DFT results

a-InGaZnO$_{4}$ (cooling rate 3 K/ps), Ga atom (bonded to 4 O; 3.54 Å from the defect) at an O vacancy (charge 0; the missing O was bonded to 3 In and 1 Zn; nearest metals Zn at 1.7 Å, In at 1.8 Å, In at 2.6 Å, In at 3.1 Å and In at 3.3 Å) by DFT-r2SCAN (remark: such values missed their lab check; a learned potential made the glass; the sign means little, as η is near 1) -> quadrupole coupling C_Q of ⁷¹Ga -10.9 MHz, field-gradient asymmetry η 0.92